Compound & Case & Method & Remark & Quadrupole coupling C_Q of ⁷¹Ga [MHz] & Field-gradient asymmetry η \\
\hline
amorphous In-Ga-Zn oxide (In:Ga:Zn = 3:1:2) & Ga atom (bonded to 4 O; 2.88 Å from the defect) at interstitial H (charge +1; as a hydroxyl; nearest metals Zn at 2.4 Å, In at 2.5 Å, Ga at 2.6 Å, Ga at 2.9 Å and In at 2.9 Å) & r²SCAN & such values missed their lab check; a learned potential made the glass; includes a lasting rearrangement of the glass & -13.7 & 0.88 \\